Simulation summary

Ga7CCl12 (R-3), at 8 GPa
functional: DFT (PBE)
unit cell dimension a: 12.26 Å
length of lattice vector c: 8.618 Å
mass per unit volume: 4.111 g/cm^3
avg. NN distance r_NN: 2.353 Å
distance from carbon to the closest atom in its first coordination shell: 2.231 Å
maximum first-shell C–neighbour separation r_max: 2.231 Å